TaAs2 (tantalum diarsenide) [C2/m], +2% biaxial strain in the (001) plane by DFT (PBEsol) → energy relative to the unstrained structure 13.15 meV per atom, avg. in-plane stress (+ = tension) 5.758 GPa
RuZn7 [Fm-3m], +2% uniaxial strain along [001] by PET-MAD-S 1.6 (machine-learned potential) → energy relative to the unstrained structure 1.400 meV per atom, stress along the uniaxial loading direction (positive for tension) 1.577 GPa
ZrSn2S4Se2 [Cm], +0.8% uniaxial strain along [010] by rev-vdW-DF2 → energy relative to the unstrained structure 0.474 meV per atom, stress along the uniaxial loading direction (positive for tension) 0.819 GPa
SiGe [P-4m2], +0.5% biaxial strain in the (100) plane by GFN1-xTB (tight binding) → energy relative to the unstrained structure 0.528 meV per atom, avg. in-plane stress (+ = tension) 0.727 GPa
W4Ta3Mo9 [Pm-3m], +2.4% biaxial strain in the (110) plane by EAM (force field) → energy relative to the unstrained structure 23.84 meV per atom, avg. in-plane stress (+ = tension) 9.449 GPa
PtPd2Al [Fmmm], -2% uniaxial strain along [100] by MACE-MPA-0 (machine-learned potential) → energy relative to the unstrained structure 1.409 meV per atom, stress along the uniaxial loading direction (positive for tension) -1.475 GPa
PoSe3 [Im-3m], +0.75% biaxial strain in the (001) plane by PET-MAD-S 1.6 (machine-learned potential) → energy relative to the unstrained structure 1.055 meV per atom, avg. in-plane stress (+ = tension) 0.883 GPa
WMoO6 [R3m], -1.5% biaxial strain in the (0001) plane, other dimensions held by r2SCAN meta-GGA → energy relative to the unstrained structure 7.637 meV per atom, avg. in-plane stress (+ = tension) -5.603 GPa